Computed values

When LaCoP (I41md) is calculated with DFT-r2SCAN, the Re ε<sub>r</sub> at 633 nm wavelength is 3.6 and the absorptive part ε<sub>2</sub> of the complex permittivity for 633 nm light is 16.
We ran DFT-r2SCAN on Ga3 Pt1 Y2 (#69) and found that its Re ε<sub>r</sub> at 633 nm wavelength is -0.86 and its absorptive part ε<sub>2</sub> of the complex permittivity for 633 nm light is 18.
We ran DFT-r2SCAN on Ta2MoB2 (P4/mbm) and found that its Re ε<sub>r</sub> at 633 nm wavelength is 3.4 and its absorptive part ε<sub>2</sub> of the complex permittivity for 633 nm light is 25.
When Ca2 Rh1 (#225) is calculated with DFT-r2SCAN, the Re ε<sub>r</sub> at 633 nm wavelength is -3.6 and the absorptive part ε<sub>2</sub> of the complex permittivity for 633 nm light is 15.
When Ba1 Ni3 Si2 (#194) is calculated with DFT-r2SCAN, the Re ε<sub>r</sub> at 633 nm wavelength is -2.2 and the absorptive part ε<sub>2</sub> of the complex permittivity for 633 nm light is 10.
We ran DFT-r2SCAN on Ag3 Au1 Ba2 In4 (#115) and found that its Re ε<sub>r</sub> at 633 nm wavelength is -13 and its absorptive part ε<sub>2</sub> of the complex permittivity for 633 nm light is 13.
We ran DFT-r2SCAN on La1 Si4 Y2 Zn4 (#71) and found that its Re ε<sub>r</sub> at 633 nm wavelength is 3.9 and its absorptive part ε<sub>2</sub> of the complex permittivity for 633 nm light is 18.
We ran DFT-r2SCAN on MnP-type CoAs and found that its Re ε<sub>r</sub> at 633 nm wavelength is 3.0 and its absorptive part ε<sub>2</sub> of the complex permittivity for 633 nm light is 17.